{"formula": "K2Th(BO3)2", "sg": "R-3m, #166", "xc": "DFT-r2SCAN", "electron DOS effective mass [m₀]": 0.55, "conduction band effective density of states Nc at 300 K [per cm³]": 1e+19, "energy offset of the second conduction band from the first [eV]": 0.45, "mh [m₀]": 2.7, "valence band DOS mass [m₀]": 3.4, "valence band effective density of states Nv at 300 K [per cm³]": 1.6e+20}